{"formula": "amorphous indium gallium zinc oxide with an atomic ratio of In:Ga:Zn = 1:3:2", "case": "O atom (bonded to 2 Ga and 1 Zn; 1.67 Å from the defect) at interstitial H (charge +1; as a hydroxyl; nearest metals Ga at 2.4 Å, Ga at 2.5 Å, Ga at 2.5 Å, Zn at 2.6 Å and In at 3.1 Å)", "xc": "HSE06 on r2SCAN geometries", "remark": "such values missed their lab check; a learned potential made the glass", "quadrupole coupling C_Q of ¹⁷O [MHz]": 3.66}
{"formula": "amorphous indium gallium zinc oxide with an atomic ratio of In:Ga:Zn = 1:4:1", "case": "O atom (bonded to 2 In and 1 Ga; 2.77 Å from the defect) at interstitial H (charge -1; as H on metal; nearest metals Ga at 1.8 Å, In at 1.9 Å, Ga at 2.2 Å, Ga at 3.2 Å and Ga at 3.3 Å)", "xc": "r2SCAN", "remark": "such values missed their lab check; a learned potential made the glass; usually not the lowest form at this charge; includes a lasting rearrangement of the glass", "quadrupole coupling C_Q of ¹⁷O [MHz]": 5.47, "field-gradient asymmetry η": 0.05}
{"formula": "amorphous Ga-Zn mixed oxide with a molar Ga-to-Zn ratio of 5:1", "case": "O atom (bonded to 3 Ga; 2.79 Å from the defect) at an O vacancy holding one H (charge +1; as H on metal; the missing O was bonded to 3 Ga; nearest metals Ga at 1.6 Å, Ga at 1.9 Å, Ga at 2.3 Å, Ga at 3.2 Å and Ga at 3.6 Å)", "xc": "HSE06 on r2SCAN geometries", "remark": "such values missed their lab check; a learned potential made the glass; includes a lasting rearrangement of the glass", "quadrupole coupling C_Q of ¹⁷O [MHz]": 6.00}
{"formula": "amorphous indium gallium zinc oxide with an atomic ratio of In:Ga:Zn = 5:1:3", "case": "O atom (bonded to 3 In and 1 Zn; 2.99 Å from the defect) at an O vacancy (charge +2; the missing O was bonded to 2 In and 2 Zn; nearest metals In at 2.1 Å, Zn at 2.4 Å, In at 2.5 Å, Zn at 2.7 Å and Zn at 2.9 Å)", "xc": "r2SCAN", "remark": "such values missed their lab check; a learned potential made the glass; includes a lasting rearrangement of the glass", "quadrupole coupling C_Q of ¹⁷O [MHz]": -1.85, "field-gradient asymmetry η": 0.51}
{"formula": "amorphous Ga-Zn mixed oxide with a molar Ga-to-Zn ratio of 1:5", "case": "O atom (bonded to 1 Ga and 3 Zn; 2.83 Å from the defect) at an O vacancy holding two H (charge 0; as two H on metals; the missing O was bonded to 1 Ga and 3 Zn; nearest metals Ga at 1.6 Å, Zn at 2.1 Å, Zn at 2.2 Å, Zn at 3.0 Å and Zn at 3.5 Å)", "xc": "LAK on r2SCAN geometries", "remark": "such values missed their lab check; a learned potential made the glass; includes a lasting rearrangement of the glass", "quadrupole coupling C_Q of ¹⁷O [MHz]": 3.06}
{"formula": "amorphous Ga2O3", "case": "O atom (bonded to 3 Ga; 2.75 Å from the defect) at an O vacancy (charge +2; the missing O was bonded to 3 Ga; nearest metals Ga at 1.8 Å, Ga at 2.1 Å, Ga at 2.4 Å, Ga at 2.8 Å and Ga at 3.3 Å)", "xc": "r2SCAN", "remark": "such values missed their lab check; a learned potential made the glass; the structure isn't a minimum in HSE06; includes a lasting rearrangement of the glass", "quadrupole coupling C_Q of ¹⁷O [MHz]": 5.69, "field-gradient asymmetry η": 0.29}
{"formula": "amorphous indium gallium zinc oxide with an atomic ratio of In:Ga:Zn = 2:1:1", "case": "O atom (bonded to 1 In, 1 Ga and 1 Zn; 2.93 Å from the defect) at an O vacancy with one H 2.3 Å away (charge -1; as H on metal; the missing O was bonded to 1 In and 2 Ga; the metals nearest to the vacant site are Ga at 1.7 Å, In at 1.7 Å, Ga at 2.2 Å, Zn at 3.2 Å and In at 3.2 Å)", "xc": "HSE06 on r2SCAN geometries", "remark": "such values missed their lab check; a learned potential made the glass; it may ionize in a larger cell; metals trap two of the electrons, and in HSE06 such forms are almost never as stable as charge +1", "quadrupole coupling C_Q of ¹⁷O [MHz]": 6.22}
{"formula": "amorphous indium gallium zinc oxide with an atomic ratio of In:Ga:Zn = 2:3:1", "case": "O atom (bonded to 2 In, 1 Ga and 1 Zn; 3.13 Å from the defect) at an O vacancy (charge +2; the missing O was bonded to 1 In and 2 Ga; nearest metals Ga at 1.9 Å, In at 2.0 Å, Ga at 2.2 Å, In at 2.9 Å and Ga at 3.6 Å)", "xc": "r2SCAN", "remark": "such values missed their lab check; a learned potential made the glass; includes a lasting rearrangement of the glass", "quadrupole coupling C_Q of ¹⁷O [MHz]": 3.03, "field-gradient asymmetry η": 0.28}
{"formula": "amorphous In-Ga-Zn oxide (In:Ga:Zn = 1:1:4)", "case": "O atom (bonded to 1 In and 3 Zn; 3.95 Å from the defect) at interstitial H (charge +1; as a hydroxyl; nearest metals Zn at 2.3 Å, Ga at 2.6 Å, Ga at 2.7 Å, In at 2.9 Å and Zn at 2.9 Å)", "xc": "LAK on r2SCAN geometries", "remark": "such values missed their lab check; a learned potential made the glass", "quadrupole coupling C_Q of ¹⁷O [MHz]": 2.55}
{"formula": "amorphous In-Ga oxide (In:Ga = 1:1)", "case": "O atom (neighbours Ga at 1.83 Å (which has 4 O), In at 2.06 Å (5 O), In at 2.26 Å (5 O); 3.36 Å from the defect) at an O vacancy with one H 3.7 Å away (charge -1; as H on metal; the missing O was bonded to 1 In and 2 Ga; the metals nearest to the vacant site are In at 1.5 Å, In at 2.0 Å, In at 2.4 Å, In at 3.3 Å and Ga at 3.3 Å)", "xc": "LAK on r2SCAN geometries", "remark": "such values missed their lab check; a learned potential made the glass; it may ionize in a larger cell; metals trap two of the electrons, and in HSE06 such forms are almost never as stable as charge +1", "quadrupole coupling C_Q of ¹⁷O [MHz]": 3.86, "field-gradient asymmetry η": 0.54}
{"formula": "amorphous Ga-Zn oxide (Ga:Zn = 2:1)", "case": "O atom (bonded to 2 Ga and 1 Zn; 2.85 Å from the defect) at interstitial H (charge -1; as a hydroxyl; nearest metals Ga at 2.4 Å, Zn at 2.6 Å, Zn at 2.7 Å, Zn at 3.1 Å and Ga at 3.2 Å)", "xc": "HSE06 on r2SCAN geometries", "remark": "such values missed their lab check; a learned potential made the glass; metals trap two of the electrons; the sign means little, as η is near 1", "quadrupole coupling C_Q of ¹⁷O [MHz]": 5.08}
{"formula": "amorphous In-Zn mixed oxide with a molar In-to-Zn ratio of 1:5", "case": "O atom (bonded to 4 Zn; 2.79 Å from the defect) at interstitial H (charge -1; as H on metal; nearest metals Zn at 1.7 Å, Zn at 1.8 Å, Zn at 2.2 Å, Zn at 2.7 Å and Zn at 2.7 Å)", "xc": "LAK on r2SCAN geometries", "remark": "such values missed their lab check; a learned potential made the glass; usually not the lowest form at this charge", "quadrupole coupling C_Q of ¹⁷O [MHz]": 1.37}
{"formula": "amorphous indium gallium zinc oxide with an atomic ratio of In:Ga:Zn = 1:3:6", "case": "O atom (neighbours Ga at 1.84 Å (which has 4 O), Zn at 1.91 Å (4 O), Zn at 1.96 Å (4 O); 3.57 Å from the defect) at an O vacancy holding one H (charge -1; as H on metal; the missing O was bonded to 2 Ga and 1 Zn; nearest metals Ga at 1.7 Å, Zn at 1.9 Å, Ga at 2.5 Å, Zn at 3.2 Å and Ga at 3.3 Å)", "xc": "r2SCAN", "remark": "such values missed their lab check; a learned potential made the glass; it may ionize in a larger cell; metals trap two of the electrons, and in HSE06 such forms are almost never as stable as charge +1", "quadrupole coupling C_Q of ¹⁷O [MHz]": 3.12, "field-gradient asymmetry η": 0.21}
{"formula": "amorphous In-Zn oxide (In:Zn = 5:1)", "case": "O atom (bonded to 4 In; 3.20 Å from the defect) at interstitial H (charge -1; as H on metal; nearest metals In at 1.8 Å, In at 1.9 Å, Zn at 2.2 Å, Zn at 3.5 Å and In at 3.5 Å)", "xc": "LAK on r2SCAN geometries", "remark": "such values missed their lab check; a learned potential made the glass; usually not the lowest form at this charge", "quadrupole coupling C_Q of ¹⁷O [MHz]": 1.39}
{"formula": "amorphous In2O3", "case": "O atom (bonded to 3 In at 2.05 to 2.08 Å), defect-free, quenched sample 7", "xc": "r2SCAN with semicore states", "remark": "such values missed their lab check; a learned potential made the glass", "quadrupole coupling C_Q of ¹⁷O [MHz]": 5.83}
{"formula": "amorphous InGaZnO4 with a low mass density of 4.75 g cm⁻³", "case": "O atom (bonded to 2 In, 1 Ga and 1 Zn; 3.27 Å from the defect) at an O vacancy (charge 0; the missing O was bonded to 2 In and 1 Ga; nearest metals In at 1.5 Å, Ga at 1.7 Å, Zn at 2.5 Å, In at 2.7 Å and Ga at 3.0 Å)", "xc": "LAK on r2SCAN geometries", "remark": "such values missed their lab check; a learned potential made the glass; includes a lasting rearrangement of the glass", "quadrupole coupling C_Q of ¹⁷O [MHz]": 3.97}